An O atom (bonded to 2 In and 2 Zn at 1.96 to 2.22 Å) in In-Ga-Zn oxide (amorphous, 3:1:2 metal atomic ratio) (melt-quench model no. 4, without defects) was studied in LAK on r2SCAN geometries (remark: such values missed their lab check; a learned potential made the glass), where its quadrupole coupling C_Q of ¹⁷O equals -1.25 MHz.
An O atom (bonded to 2 In and 1 Ga at 1.81 to 2.13 Å) in In-Ga-Zn oxide (amorphous, 2:1:2 metal atomic ratio) (melt-quench model no. 4, without defects) was studied in LAK on r2SCAN geometries (remark: such values missed their lab check; a learned potential made the glass), where its quadrupole coupling C_Q of ¹⁷O equals 4.91 MHz.
An O atom (bonded to 3 Ga; 3.59 Å from the defect) at an O vacancy (charge 0; the missing O was bonded to 3 Ga; nearest metals Ga at 1.4 Å, Ga at 1.5 Å, Ga at 2.1 Å, Ga at 3.2 Å and Ga at 3.3 Å) in amorphous Ga-Zn-O with Ga:Zn = 5:1 was studied in LAK on r2SCAN geometries (remark: such values missed their lab check; a learned potential made the glass), where its quadrupole coupling C_Q of ¹⁷O equals 6.01 MHz.
Within r²SCAN, an O atom (bonded to 1 Ga and 2 Zn; 2.44 Å from the defect) at interstitial H (charge -1; as a hydroxyl; nearest metals Zn at 2.4 Å, Zn at 2.5 Å, Ga at 2.5 Å, Ga at 2.5 Å and In at 2.8 Å) in amorphous InGaZnO4 (remark: such values missed their lab check; a learned potential made the glass; metals trap two of the electrons, and in HSE06 such forms are almost never as stable as charge +1; the sign means little, as η is near 1) is found to have a quadrupole coupling C_Q of ¹⁷O of -4.30 MHz and a field-gradient asymmetry η of 0.93.
An O atom (bonded to 2 In and 1 Ga; 3.10 Å from the defect) at an O vacancy holding two H (charge +2; as one H on metal and a hydroxyl; the missing O was bonded to 1 In, 1 Ga and 2 Zn; nearest metals Ga at 1.8 Å, Zn at 2.1 Å, In at 2.5 Å, Zn at 2.9 Å and Zn at 3.5 Å) in In-Ga-Zn oxide (amorphous, 4:2:3 metal atomic ratio) was studied in LAK on r2SCAN geometries (remark: such values missed their lab check; a learned potential made the glass), where its quadrupole coupling C_Q of ¹⁷O equals 3.70 MHz.
An O atom (bonded to 1 Ga and 2 Zn; 2.63 Å from the defect) at interstitial H (charge -1; as H on metal; nearest metals Zn at 1.7 Å, Zn at 1.7 Å, Ga at 2.8 Å, Ga at 3.0 Å and Ga at 3.4 Å) in amorphous In-Ga-Zn oxide (In:Ga:Zn = 1:3:2) was studied in LAK on r2SCAN geometries (remark: such values missed their lab check; a learned potential made the glass; usually not the lowest form at this charge; the sign means little, as η is near 1), where its quadrupole coupling C_Q of ¹⁷O equals -4.04 MHz.
An O atom (bonded to 1 Ga and 3 Zn; 3.99 Å from the defect) at interstitial H (charge -1; as H on metal; nearest metals Zn at 1.6 Å, Zn at 1.7 Å, Zn at 2.9 Å, Ga at 3.0 Å and Zn at 3.2 Å) in amorphous Ga-Zn-O with Ga:Zn = 1:2 was studied in HSE06 on r2SCAN geometries (remark: such values missed their lab check; a learned potential made the glass; usually not the lowest form at this charge), where its quadrupole coupling C_Q of ¹⁷O equals 3.26 MHz.
Within HSE06 on r2SCAN geometries, an O atom (bonded to 2 In and 1 Ga at 1.84 to 2.10 Å) in In-Ga-Zn oxide (amorphous, 2:3:1 metal atomic ratio) (melt-quench model no. 2, without defects) (remark: such values missed their lab check; a learned potential made the glass) is found to have a quadrupole coupling C_Q of ¹⁷O of 5.17 MHz.
Within r2SCAN with semicore states, an O atom (bonded to 1 In and 2 Ga at 1.89 to 2.18 Å) in amorphous In-Ga-O with In:Ga = 2:1 (melt-quench model no. 1, without defects) (remark: such values missed their lab check; a learned potential made the glass) is found to have a quadrupole coupling C_Q of ¹⁷O of 5.82 MHz.
An O atom (of a hydroxyl; neighbours Ga at 1.84 Å (which has 4 O), Ga at 2.10 Å (5 O); H at 1.003 Å; 1.0 Å from the defect) at interstitial H (charge -1; as a hydroxyl; nearest metals Ga at 2.5 Å, Ga at 2.5 Å, Ga at 2.8 Å, Ga at 3.0 Å and Ga at 3.0 Å) in a-Ga<sub>2</sub>O<sub>3</sub> was studied in HSE06 on r2SCAN geometries (remark: such values missed their lab check; a learned potential made the glass; metals trap two of the electrons, and in HSE06 such forms are almost never as stable as charge +1; includes a lasting rearrangement of the glass), where its quadrupole coupling C_Q of ¹⁷O equals 6.41 MHz and its field-gradient asymmetry η equals 0.60.
Within r²SCAN, an O atom (bonded to 3 In and 1 Zn; 2.53 Å from the defect) at interstitial H (charge -1; as H on metal; nearest metals In at 1.8 Å, Zn at 1.9 Å, In at 2.5 Å, In at 2.8 Å and Zn at 2.8 Å) in amorphous In-Zn-O with In:Zn = 1:1 (remark: such values missed their lab check; a learned potential made the glass; usually not the lowest form at this charge) is found to have a quadrupole coupling C_Q of ¹⁷O of 1.16 MHz and a field-gradient asymmetry η of 0.48.
Within HSE06 on r2SCAN geometries, an O atom (bonded to 4 In; 2.67 Å from the defect) at an O vacancy holding one H (charge +1; as H on metal; the missing O was bonded to 3 In and 1 Zn; nearest metals In at 2.0 Å, Zn at 2.5 Å, In at 2.6 Å, In at 2.8 Å and In at 3.0 Å) in amorphous In-Zn-O with In:Zn = 5:1 (remark: such values missed their lab check; a learned potential made the glass) is found to have a quadrupole coupling C_Q of ¹⁷O of -2.55 MHz.